Computed values

Rb2N2F (space group C2/m)
functional: r2SCAN shifted to the HSE06 gap
calculated absorption edge offset above Eg: 0.32 eV
threshold energy for direct absorption of 10 per micrometer: 1.64 eV
optical absorption coefficient for vertical transitions at a wavelength of 589 nm: 48 per μm
maximum theoretical PV efficiency for a 0.5-micrometer-thick absorber (direct absorption only): 22.4 %

K₂Li₄AsP (space group Pmm2, No. 25)
functional: r2SCAN+SOC
Eg (r2SCAN+SOC): 1.30 eV

CsNaU₂O₇ (space group P4/mmm, No. 123)
functional: r²SCAN
volume: 17.8 Å³/atom

YSc₃ (space group Cmcm, No. 63)
functional: r²SCAN
average Bader volume of Y: 26.1 Å³
average Bader volume of Sc: 25.7 Å³

Ag8Ga3 (space group C2/m)
functional: r²SCAN
unscreened plasma energy of the conduction electrons: 6.98 eV
minimum unscreened plasma energy over polarizations: 6.51 eV
plasmonic quality factor −ε1/ε2 at 633 nm: 1.2
αs (opaque sample): 21 %
fraction of daylight transmitted by a 10-nm-thick film: 28 %
width of the hyperbolic region: 0.00 eV

RbLiRe₂O₈ (space group C2/m, No. 12)
functional: r2SCAN shifted to the HSE06 gap
refractive index for 589 nm light polarised parallel to the b-axis: 1.82
principal index of refraction at λ = 589 nm with vibration direction 4° from c: 1.84
refractive index (589 nm, nearly ⊥ bc plane): 1.85

Y₆Ru₅In (space group Cmmm, No. 65)
functional: r²SCAN
width of the hyperbolic region: 0.00 eV
mean imaginary dielectric constant ε₂ due to interband transitions at wavelengths of 800 to 2500 nm: 46

SrAg₇Zn₅ (space group Imm2, No. 44)
functional: r²SCAN
unscreened plasma energy of the conduction electrons: 5.92 eV
minimum unscreened plasma energy over polarizations: 5.73 eV
lowest bulk plasmon energy: 7.75 eV
plasmonic quality factor −ε1/ε2 at 633 nm: 1.7
αs (opaque sample): 20 %
fraction of daylight transmitted by a 10-nm-thick film: 31 %

Zr₃Se (space group I4̄, No. 82)
functional: r²SCAN
compression modulus: 117 GPa

C₁₂H₁₀Cl₂HgN₄O₂ (space group P2/c, No. 13)
functional: r2SCAN+rVV10
average Bader volume of Hg: 22.8 Å³
average Bader volume of C: 9.2 Å³
average Bader volume of O: 17.3 Å³
average Bader volume of N: 13.1 Å³
average Bader volume of H: 5.4 Å³
average Bader volume of Cl: 33.0 Å³

KAgMgF₄ (space group I4mm, No. 107)
functional: r²SCAN
hole effective mass in the ab plane: 3.0 m_0

C38H30CuN4O4 (space group P-1)
functional: r2SCAN+rVV10
distance to the convex hull: 234 meV atom⁻¹
atomisation energy per atom: 5.22 eV per atom
volumetric mass density: 1.58 g cm⁻³